crystal & case & method & mean Ni-N nearest-neighbour distance for bonds between added atoms and the substrate [angstrom] & mean Si-N nearest-neighbour distance for bonds between added atoms and the substrate [angstrom] \\
\hline
N/NiSi$_2$(111), Si-terminated, CaF2-type substrate, one adsorbed N atom per cell & cut leaving the top layer 0.78 Å over a (Ni) layer, lateral cell area 151 Å² & r²SCAN & 2.07 & 1.76 \\